Task: estimate the PBE+D3(BJ) result for the point defect v_{F}[0] (next to 3 Ba and 1 Sr) in ordered Ba₀.₅Sr₀.₅F₂ (space group Pmn2₁, no. 31) (24-atom supercell) (remark: doubtful).
Answer: net spin magnetization integrated over the cell 0.000 μB and maximum local spin moment 0.000 μB

Q: What does PBE give for the point defect As_{O} (3-fold site) in M'-TaYO₄ (space group P2/c, no. 13) (substituted fraction x = 1/16)?
A: The net spin magnetization integrated over the cell is 1 μB and the maximum local spin moment is 0.588 μB.

Q: What does PBEsol give for the point defect v_{Bi}[0] in rhombohedral FeBiO₃ (space group R3c, no. 161) (30-atom supercell)?
A: The net spin magnetization integrated over the cell is 0.999 μB and the maximum local spin moment is 3.589 μB.

Q: What does PBE+rVV10L give for the point defect S_{N} (next to 6 Al) in ordered Al₀.₇₅Ga₀.₂₅N (space group Pm-3m, no. 221) (substituted fraction x = 1/16) (remark: doubtful)?
A: The net spin magnetization integrated over the cell is 0.338 μB and the maximum local spin moment is 0.018 μB.

Task: estimate the PBE result for the point defect Al_{P}[0] in ordered Al₀.₂₅In₀.₇₅P (space group P-43m, no. 215) (32-atom supercell) (remark: doubtful: the moment doesn't fit the electron count, so bands are partly filled on this k-mesh).
Answer: net spin magnetization integrated over the cell 0.889 μB and maximum local spin moment 0.073 μB

Task: estimate the PBE result for the point defect v_{N}[0] (next to 2 Ge and 1 Si) in ordered Ge₁.₅Si₁.₅N₄ (space group R3, no. 146) (28-atom supercell).
Answer: net spin magnetization integrated over the cell 1 μB and maximum local spin moment 0.173 μB

Task: estimate the r2SCAN result for the point defect As_{O} in anatase-type SnO₂ (substituted fraction x = 1/20).
Answer: net spin magnetization integrated over the cell 1 μB and maximum local spin moment 0.424 μB

Q: What does PBEsol give for the point defect N_{O} (next to 2 Sn) in SnZrBa₂O₆ (space group P4/mmm, no. 123) (with 16.7% nitrogen)?
A: The net spin magnetization integrated over the cell is 1 μB and the maximum local spin moment is 0.546 μB.